{"formula": "gaseous AlMe2(CH2SiMe3)", "case": "name: dimethyl(trimethylsilylmethyl)aluminium", "xc": "ωB97X-D3(BJ)", "Hirshfeld atomic charge of Al [e]": 0.54, "q_Hirshfeld per Me ligand [e]": -0.20, "Hirshfeld charge on the trimethylsilylmethyl ligand [e]": -0.14}
{"formula": "CuMg4Y", "sg": "Cmmm", "case": "r2SCAN cell and atomic positions, with b > a > c", "xc": "DFT-r2SCAN", "product of bulk resistivity and electron mean free path for current along a, with constant mean free path [×10⁻¹⁶ Ω m²]": 25.3, "ρ₀λ product along b (constant mean free path approximation) [×10⁻¹⁶ Ω m²]": 31.3, "c-axis ρ₀λ figure of merit in the constant-mean-free-path approximation [×10⁻¹⁶ Ω m²]": 12.9, "ρ×λ figure of merit (constant mean free path, from the isotropic average of the conductivity tensor) [×10⁻¹⁶ Ω m²]": 20.2}
{"formula": "gas-phase reaction Al(CH3CH2CH2CH2)(CH3)2 → AlH(CH3)2 + CH3CH2CHCH2", "xc": "transition-state theory on PBE0-D3(BJ) with Lindemann falloff", "remark": "the same calculation in ωB97M-V missed its lab check on main-group rates; the saddle lies below the separated products", "log10 of the first-order rate constant in s⁻¹ at 300 °C under 100 Pa of N2": 2.5}
{"formula": "amorphous SiO2 with 4.1 OH per nm²", "case": "etch step (*O)Si(OH)3 + H3PO4(g) → *OH + Si(OH)3(OPO(OH)2)(g) (H3PO4 breaking the last Si-O back bond; once the site has reacted with 2 H2O), at the Si that starts bonded to O at 1.61, O at 1.61, O at 1.63 and O at 1.65 Å, whose 1.63 Å bond breaks, 1.45 nm² cell", "xc": "r2SCAN+rVV10", "remark": "one patch of a glass that a learned potential made; one site of one small amorphous model; the surface is metastable, as it has a lower form", "vacuum-referenced highest occupied eigenvalue of the slab prior to the step [eV]": -8.03, "slab LUMO energy vs. vacuum before the reaction step [eV]": -1.81, "outward dipole moment of the cell at the TS relative to the unreacted surface [e Å]": 0.04}
{"formula": "N-decorated (0001) Σ7 twist GB in HCP Ru", "case": "interstitial occupancy, solute areal density of 0.75×10¹⁴ cm⁻²", "xc": "PBEsol + Landauer transport", "remark": "the same calculation in r2SCAN missed its lab check on pure metals' clean boundaries; the solute changed the boundary's structure; may not be converged", "added area-specific resistance vs. the undoped boundary [fΩ m²]": -0.026, "RA product [fΩ m²]": 0.599, "average probability of electron reflection [%]": 50.1, "Landauer conductance divided by cross-sectional area [×10¹⁵ S/m²]": 0.8361}
{"formula": "N on O's site in amorphous In-Zn oxide (In:Zn = 1:1)", "case": "at an O site originally bonded to In at 2.08 Å, In at 2.09 Å, In at 2.26 Å, In at 2.33 Å, Fermi level at the conduction band minimum, against ½N2 and ½O2", "xc": "DD-PBE0", "remark": "a learned potential made the glass; not checked against measurements, and a related check on crystals missed; one site in one model", "formation energy in charge state +1 [eV]": 6.14}
{"formula": "hydroxylated m-ZrO2(-111) with 4.5 bridging OH/nm²", "case": "bis(ethylbenzene)molybdenum adsorbed, cell footprint 1.33 nm²", "xc": "r2SCAN+rVV10", "minimum H(molecule)–Zr(surface) distance [angstrom]": 2.59, "net QTAIM (Bader) charge of the adsorbed species [e]": 0.02}
{"formula": "Si0.5Ge0.5(100) (2×1) reconstruction with one H on each atom of the dimers", "case": "etch step (*Ge)2(*SiH)GeH + HCl(g) → (*Ge)2GeHCl + *SiH2 (HCl breaking the Ge-Si dimer bond), simulation cell with a 1.22 nm² cross-section parallel to the surface", "xc": "transition-state theory on rev-vdW-DF2//r2SCAN+rVV10", "remark": "r2SCAN+rVV10 missed its lab check on barriers; one random arrangement of the alloy", "lg(r/s⁻¹) per free surface site at 25 °C, starting from the gas at a pressure of 1 Torr": -14.0, "lg(r/s⁻¹) per free surface site at 250 °C, starting from the gas at a pressure of 1 Torr": -6.7, "lg(r/s⁻¹) per free surface site at 600 °C, starting from the gas at a pressure of 1 Torr": -2.6, "log10 k_ads→TS (s⁻¹) at 25 °C, adsorbed state as reactant": -7.7}
{"formula": "amorphous indium zinc oxide (In:Zn = 1:2 in atomic ratio) with interstitial oxygen", "case": "at a site where it rests at charge 0 as a peroxide ion, with O bonded to Zn at 1.99 Å, In at 2.13 Å, Zn at 2.45 Å, and O bonded to Zn at 2.08 Å, In at 2.30 Å, In at 2.31 Å, Fermi level at the conduction band minimum, against ½O2", "xc": "DD-PBE0", "remark": "a learned potential made the glass; not checked against measurements, and a related check on crystals missed; one site in one model", "formation energy in charge state 0 [eV]": 0.82}
{"formula": "CoSi2", "sg": "Fm-3m", "case": "fluorite-type structure, in compression along [111], other stresses relaxed", "xc": "DFT-r2SCAN", "remark": "past the first instability in r2SCAN", "lowest normal-mode frequency of a small supercell at 8% compression strain (center-of-mass translations omitted, negative for an unstable mode) [THz]": -2.31, "lowest normal-mode frequency of a small supercell at 12% compression strain (center-of-mass translations omitted, negative for an unstable mode) [THz]": -4.37, "lowest normal-mode frequency of a small supercell at 18% compression strain (center-of-mass translations omitted, negative for an unstable mode) [THz]": -6.72}
{"formula": "the gas-phase ion-pair formation e⁻ + BCl(OH2) → BCl⁻ + H2O⁺ + e⁻", "xc": "PBE0-D3(BJ)//ωB97X-D3(BJ)", "remark": "not checked against measurements", "thermodynamic threshold (T = 0 K) [eV]": 12.42}
{"formula": "clean Cu(111) vs. amorphous SiO2 with 4.1 OH/nm²", "case": "initial uptake of AlCl3 after the inhibitor (dimethylamino)trimethylsilane (100 Pa; a full layer wherever it stays), partial pressure of the precursor: 10 Pa", "xc": "transition-state theory on rev-vdW-DF2//r2SCAN+rVV10 (no better than guessing on published processes)", "remark": "this method missed its lab check on sticking probabilities; first steps on ideal surfaces, not a film's selectivity; one patch of a glass that a learned potential made; the limits are for a further step that takes 1 s or no time; the reference surface relaxed to a lower form; the slab has a lower form; this approach missed its lab check on selectivity; uptake on Cu(111) may be too high; uptake on SiO2 may be too high", "lower limit of log_10[R_uptake(Cu(111))/R_uptake(SiO2)] at 150 °C": 7.4, "lower limit of log_10[R_uptake(Cu(111))/R_uptake(SiO2)] at 250 °C": 3.9, "maximum log10 ratio of uptake rates, Cu(111) over SiO2, at 150 °C (upper bound)": 11.1, "maximum log10 ratio of uptake rates, Cu(111) over SiO2, at 250 °C (upper bound)": 9.9}
{"formula": "rutile TiO2 with 2 In for Ti and 2 Sb for Ti in 8 formula units", "case": "lowest arrangement found, stress-free, space group C2/m, the ideal rutile cell's axes a ≤ b", "xc": "r2SCAN+rVV10", "remark": "this method missed its lab check; functionals disagree on whether it's polar; undoped rutile TiO2 comes out much too soft", "soft-mode frequency (E ∥ a) [cm⁻¹]": 21, "b-axis soft-mode frequency [cm⁻¹]": 21, "soft-mode frequency ω_s in the c direction [cm⁻¹]": 21, "a-axis soft-mode contribution normalized to the a-axis ionic dielectric constant": 0.12, "ratio of the soft-mode dielectric strength to the ionic permittivity along b": 0.12, "ratio of the soft-mode dielectric strength to the ionic permittivity along c": 0.99}
{"formula": "Si(100)-(2×1):F with F–Si–Si–F dimers", "case": "C atom (in C4H10Ga; bonded to 3 H and C; one of 2 alike) of reacted GaEt3 (split into C4H10FGa (with F from the slab, with no bond to the surface) and C2H5 (on Si)), θ = 0.85 nm⁻²", "xc": "HSE06 ΔSCF on r2SCAN+rVV10 geometries", "remark": "its lab check passed, but had no case like this; other products may be lower", "C 1s core ionization energy (relative to the vacuum level of the surface with no adsorbate, calibrated using one experimental peak) [eV]": 290.58}
{"formula": "baddeleyite-type HfO2", "case": "defect pair of a Nb substitutional on Hf and a vacancy on the O sublattice, on O bonded to 4 Hf at 2.20 Å on average, magnetization 2 μB per cell at charge -1 and 1 μB per cell at charge -2", "xc": "DD-r2SCAN", "(1−/2−) CTL above the VBM [eV]": 5.98, "(1−/2−) CTL below the CBM [eV]": 0.60}
{"formula": "Zr interstitial impurity inside a free-standing octahedral (1T) ZrS2 monolayer", "xc": "DFT-HSE06", "remark": "the same atoms are lower as another defect; such values missed their lab check", "(1+/0) CTL above the VBM [eV]": 1.76, "(1+/0) CTL below the CBM [eV]": 0.29, "position of the +1/0 defect transition level relative to E_vac [eV]": -5.35}
{"formula": "scission of CH3NH* into CH2NH* and H* on the (011) face of PtSi terminated by Si (axes b < a < c)", "xc": "harmonic transition-state theory on optB88-vdW//rev-vdW-DF2", "remark": "the same calculation in rev-vdW-DF2 missed its lab check on barriers", "log₁₀ of the forward rate constant k_f (s⁻¹) at 200 °C": 3.3, "log₁₀ of the forward rate constant k_f (s⁻¹) at 300 °C": 4.8, "log₁₀ of the forward rate constant k_f (s⁻¹) at 400 °C": 5.8, "log10(k_rev/s⁻¹) at 300 °C, per site at unit coverages": 5.8}
{"formula": "aqueous Si–N hydrolysis assisted by H3PO4 at the Si(OH)-NH corner site of a Si4(NH)6 cage cluster model of silicon nitride with the remaining corners capped by H", "case": "associative pathway, 3 additional explicit waters, etchant concentration 1 mol/L", "xc": "ωB97M-V/C-PCM//B3LYP-D4", "remark": "this method missed its lab check; the change with temperature is unreliable; ωB97M-V's Si-N barriers are far below those from measured etch rates", "log10 of the pseudo-first-order Eyring rate constant per bond in s⁻¹ at 80 °C and 1 mol/L etchant": 5.0, "log10 of the pseudo-first-order Eyring rate constant per bond in s⁻¹ at 160 °C and 1 mol/L etchant": 6.4}
{"formula": "borophosphosilicate glass (BPSG) with 3 B and 2 P atoms per 14 Si atoms (Si28B6P4O75 cell)", "case": "reaction P=O + NH3 → P(NH2)-OH of one molecule with one P=O bond, at one 1.45 Å bond picked as typical, with the attacked P bonded to O at 1.45, O at 1.56, O at 1.56 and O at 1.58 Å, and the double bond's O to 1 P, at the transition state", "xc": "r2SCAN+rVV10", "remark": "the glass is a bond-switching model", "imaginary frequency ω_i of the unstable mode in an otherwise rigid glass [cm⁻¹]": 1358, "distance from the attacked P to the double bond's O [Å]": 1.56, "interatomic distance from the attacked P center to the N of the reacting molecule [angstrom]": 1.86, "distance of the transferred hydrogen atom from the molecule's nitrogen atom [angstrom]": 1.32, "distance from the double bond's O to the transferred H [Å]": 1.22}
{"formula": "bridged organosilica glass (SiCOH) with 25% CH2 and 75% O bridges (simulated as Si32C16O48H32)", "case": "reaction Si-O + HF → Si-F + H-O of one molecule with one Si-O bond, a single typical 1.63 Å bond between the attacked Si (bound to 4 O) and the leaving O (bound to 2 Si, bond angle 128°)", "xc": "PBE0-D3(BJ) on r2SCAN+rVV10 geometries", "remark": "barely checked against measurements; the glass is a bond-switching model; probably about 0.2 eV too low, to judge by coupled cluster on molecules", "TS energy (relative to the isolated molecule and bare glass) [eV]": 1.20, "transition-state energy above the molecule's lowest state beside the bond [eV]": 1.52}
{"formula": "product complex (PC) for the ligand exchange RhCl(PF3)2(g) + AlH3(g) → RhH(PF3)2(g) + AlH2Cl(g)", "case": "multiplicity = 1", "xc": "ωB97X-D3(BJ)", "Rh-Cl bond length (bond that breaks during the reaction) [angstrom]": 3.93, "Mayer bond order of the Rh–Cl bond broken in the reaction": 0.02, "Al-H bond length (bond that breaks during the reaction) [angstrom]": 1.81, "Mayer bond order of the Al–H bond broken in the reaction": 0.43, "Rh-H internuclear distance for the bond formed in going from reactants to products [angstrom]": 1.69, "bond order (Mayer) of the Rh–H bond formed on going from reactants to products": 0.48}
{"formula": "amorphous phase of InGaZnO4 (3 K/ps quench)", "case": "Ga atom (neighbours O at 1.79, 1.83 and 1.89 Å; H at 1.58 Å; nearest metal Zn at 2.90 Å; 1.58 Å from the defect) at interstitial H (charge -1; as H on metal; nearest metals Ga at 1.6 Å, Zn at 2.0 Å, Ga at 2.7 Å, Ga at 2.8 Å and Zn at 3.0 Å)", "xc": "HSE06 ΔSCF on r2SCAN geometries", "remark": "not checked against measurements; a learned potential made the glass; usually not the lowest form at this charge; without the cell's charged background, about 0.2 eV higher per unit of positive charge", "Ga 2p binding energy relative to the average for gallium in the defect-free film [eV]": -0.20}
{"formula": "amorphous ternary oxide containing indium and gallium in a mole ratio of 1 to 2", "case": "Ga atom (bonded to 4 O at 1.83 to 1.87 Å), non-defective cell, melt-quench realization 2", "xc": "r2SCAN with semicore states", "remark": "such values missed their lab check; a learned potential made the glass", "gallium-71 quadrupolar coupling C_Q [MHz]": 9.3}
{"formula": "amorphous InGaZnO_x (In/Ga/Zn molar ratio 2/1/2)", "case": "Zn atom (bonded to 4 O; 2.78 Å from the defect) at interstitial H (charge -1; as a hydroxyl; nearest metals Ga at 2.3 Å, In at 2.4 Å, Zn at 2.7 Å, In at 2.7 Å and Zn at 2.8 Å)", "xc": "DFT-r2SCAN", "remark": "such values missed their lab check; a learned potential made the glass; it may ionize in a larger cell; metals trap two of the electrons, and in HSE06 such forms are almost never as stable as charge +1", "QCC C_Q for Zn-67 [MHz]": -15.4, "asymmetry η_Q of the quadrupole coupling tensor": 0.24}
{"formula": "Hf0.5Zr0.5O2 in space group Pca2₁ (No. 29)", "case": "(011) film, +3% biaxial strain, one Hf16Zr16O64 SQS", "xc": "DFT (LDA)", "remark": "not checked against measurements", "lattice parameter a [angstrom]": 5.354, "b-axis lattice parameter [angstrom]": 5.004, "unit-cell dimension along the c axis [angstrom]": 5.041}
{"formula": "zinc-blende InP", "sg": "F-43m", "case": "Pt substitutional on In, defect charge -1, concentration 1e20 cm⁻³, carrier-phonon scattering not included", "xc": "r2SCAN + T-matrix and Boltzmann transport", "remark": "this method missed its lab check on dopants that give free carriers; rough, as its electronic state depends on the k-points", "mode-averaged phonon scattering rate at 0.5 THz due solely to defect-induced mass disorder [ns⁻¹]": 0.028, "mode-averaged phonon scattering rate at 1 THz due solely to defect-induced mass disorder [ns⁻¹]": 0.86, "mode-averaged phonon scattering rate at 1.5 THz due solely to defect-induced mass disorder [ns⁻¹]": 23, "mode-averaged phonon scattering rate at 2 THz due solely to defect-induced mass disorder [ns⁻¹]": 23, "mode-averaged phonon scattering rate at 3 THz due solely to defect-induced mass disorder [ns⁻¹]": 13}
{"formula": "the reaction SiH2OH* → SiH2* + OH* on Si-terminated tetragonal WSi2(112)", "xc": "r2SCAN+rVV10//rev-vdW-DF2", "remark": "the same calculation in rev-vdW-DF2 missed its lab check", "reaction barrier measured from the adsorbed reactant [eV]": 0.12}
{"formula": "wurtzite Al0.75Sc0.25N doped with Ge (6.25% of cation sites), charge-compensated by cation vacancies (2.08% of cation sites)", "case": "stress-free, one Al32Sc12Ge3N48 SQS, homogeneous ferroelectric reversal along the path through the layered-hexagonal nonpolar reference", "xc": "DFT-PBEsol", "remark": "the same calculation in r2SCAN+rVV10 missed its lab check; real films switch at far lower fields", "E_c (intrinsic, max. path slope, forward) [MV/cm]": 15.1, "intrinsic E_c from the steepest slope of the path (backward) [MV/cm]": 15.3}
{"formula": "S-doped Ag Σ5 (310)[001] symmetric tilt grain boundary (fcc)", "case": "one solute per 1.07 nm² of boundary area", "xc": "DFT-r2SCAN", "remark": "not checked against measurements", "FS segregation energy with the solute in its most stable site on either fracture surface, substitutional site in bulk Ag as zero (negative = bound) [eV]": -1.44}
{"formula": "TiO2:Sn (α-PbO2 structure, 6 Sn_Ti in the 8-f.u. cell)", "case": "a single unstressed quasi-random cell", "xc": "DFT (LDA)", "remark": "the same calculation in r2SCAN+rVV10 missed its lab check; these methods wrongly put other TiO2 phases below rutile; the α-PbO2-type cell's phonons weren't tested", "relative energy (rutile = 0) [meV per formula unit]": -19.7}
{"formula": "amorphous form of GaF3", "case": "reaction Ga* + 3 F* + 2 Al(CH3)3(g) → Ga vacancy + GaF(CH3)2(g) + 2 AlF(CH3)2(g) at a top Ga atom (originally bonded to 5 F), simulation cell with a 1.39 nm² cross-section parallel to the surface", "xc": "RPBE//r2SCAN+rVV10", "remark": "r2SCAN+rVV10 missed its lab check on which materials etch; one site of one small amorphous model", "ΔE_rxn per atom removed (overall reaction) [eV]": -0.92}
{"formula": "4H-CSi", "case": "Co substitutional on Si, 4H polytype, charge 0, spin 1/2, on the hexagonal site of Si, about Cs symmetry, nucleus: Si with 4 C at 1.88 to 1.90 Å, 3.06 Å from the atom with the most spin, mean of 4 alike", "xc": "DFT-HSE06", "remark": "may be spin-contaminated; the isotropic part lacks core polarization", "²⁹Si a_iso [MHz]": -11.8, "silicon-29 dipolar hyperfine coupling constant (A∥ − A_iso)/2 [MHz]": -0.83}